compound	symmetry	system	method	remark	result
orthorhombic Zn2VN3	Cmc2_1, No. 36	self-trapped electron polaron	r²SCAN	no self-trapped carrier was found	trapping energy 0.00 eV
orthorhombic Ag2SnSe2S	Cmc2_1, No. 36	F-for-Se substitution	HSE	further charges may be stable	transition level above valence band (+1/-1) 0.80 eV; transition level below conduction band (+1/-1) 0.02 eV
mullite-type Al5O6(BO3)	-	(110) facet, O (out of AlO2) termination above AlO (out of AlO2) and Al	r²SCAN	-	filled surface states above valence top 1.74 eV; empty surface states below conduction bottom 0.59 eV; tensile surface stress averaged over directions 0.2 N/m
orthorhombic SrPtIn2 (010) surface	Cmcm, No. 63	Sr termination above 2 In	r²SCAN	-	tensile surface stress averaged over directions 0.6 N/m
orthorhombic BiAuTe2	Pnma, No. 62	-	r2SCAN+rVV10	-	nearest neighbours (Au–Te) 2.67 Å; nearest neighbours (Bi–Te) 2.96 Å
Sr-hardystonite (Sr2ZnSi2O7)	-	P-for-Si substitution, in the growth environment that most promotes this defect	r2SCAN with HSE06 band edges	-	formation energy with Fermi level in mid gap -0.01 eV
monoclinic RbGaCr2O8	C2/m, No. 12	vacant O site, Wyckoff position 8j (0.02, 0.25, 0.33)	r2SCAN with HSE06 band edges	further charges may be stable	transition level above valence band (+2/+1) 1.85 eV; transition level below conduction band (+2/+1) 1.91 eV; transition level above valence band (+1/0) 3.54 eV; transition level below conduction band (+1/0) 0.22 eV
monoclinic Ba2CoSi2O7 (110) surface	-	O termination above O and Si, from the bulk band edges	HSE	-	electron affinity 1.06 eV
rhombohedral Co4GaGe3 (10-11) surface	R3, No. 146	CoGe termination above Ge	r²SCAN	-	work function 4.57 eV
monoclinic Os4Al13 (001) surface	C2/m, No. 12	a half-occupied layer of Al termination above Al and Al	r²SCAN	-	tensile surface stress averaged over directions 1.6 N/m
rhombohedral InGeTe3	R-3, No. 148	Sb-for-Te substitution	HSE	-	transition level above valence band (+1/-1) 0.69 eV; transition level below conduction band (+1/-1) 0.45 eV
orthorhombic CaV2O4 (001) surface	C222_1, No. 20	O termination above V and, on the other side, CaO termination above O	r2SCAN+U	-	mean surface energy 1.56 J/m²; filled surface states above valence top 0.23 eV; mean tensile surface stress averaged over directions -0.3 N/m
orthorhombic Zn5Te4S (010) surface	Imm2, No. 44	Zn termination above Te, Te, Zn and ZnS	r2SCAN+rVV10	-	surface energy 0.49 J/m2
Ruddlesden-Popper Ba2SnO4	-	Ba antisite on the Sn site	HSE	-	transition level above valence band (-1/-2) 2.08 eV; transition level below conduction band (-1/-2) 2.29 eV
Ga7AlSb8	F-43m	Sb vacancy, site 16e at 0.37 0.37 0.37, in the growth that favours it most	r2SCAN+rVV10 with HSE06 band edges	further charges may be stable	formation energy with Fermi level in mid gap 2.80 eV
Ba6In5N	R-3c	(10-11) surface, ending in half a plane of N over In	r²SCAN	-	tensile surface stress averaged over directions 0.0 N/m
perovskite SrHfS3	-	native Hf interstitial, in the growth environment that most promotes this defect	r2SCAN with HSE06 band edges	further charges may be stable	formation energy with Fermi level in mid gap -0.47 eV
orthorhombic Y2Ir3Si5 (110) surface	Ibam, No. 72	Si termination above 2 Ir	r²SCAN	-	work function 4.82 eV
monoclinic CuNb2O6	P21/c	neutral Nb vacancy, site 4e at 0.27 0.16 0.65, Nb-rich	r²SCAN	-	unrelaxed formation energy 17.84 eV
monoclinic CdSnSbP	Cc, No. 9	Sn antisite on the Cd site, in the growth environment that most promotes this defect	r2SCAN+rVV10 with HSE06 band edges	further charges may be stable	formation energy with Fermi level at valence band top (charge +2) 0.10 eV; formation energy with Fermi level at valence band top (charge +1) 0.67 eV
tetragonal ZnAs2	P4_32_12, No. 96	interstitial H atom, in the growth environment that most promotes this defect	r2SCAN with HSE06 band edges	-	formation energy with Fermi level at valence band top (charge +1) 0.79 eV; formation energy with Fermi level at valence band top (charge 0) 2.37 eV; formation energy with Fermi level at valence band top (charge -1) 2.98 eV
monoclinic CaHPO4·2H2O	Cc, No. 9	-	r2SCAN+rVV10	-	exfoliation energy 40.5 meV/Å²; exfoliation energy 49 meV/atom; exfoliation energy without relaxing the layer 63.0 meV/Å²; layer ionisation energy 6.51 eV
eta-AuSn4	Ccce, No. 68	dilute Si impurity	r²SCAN	it replaces Sn	heat of solution at saturation 0.81 eV; change of volume -9.4 Å³ per solute atom
tetragonal AgZn2GaSe4	I-42m, No. 121	vacant Ga site	r2SCAN with HSE06 band edges	further charges may be stable	transition level above valence band (+1/0) 0.42 eV; transition level below conduction band (+1/0) 1.42 eV; transition level above valence band (0/-1) 0.61 eV; transition level below conduction band (0/-1) 1.23 eV; transition level above valence band (-2/-3) 1.63 eV; transition level below conduction band (-2/-3) 0.21 eV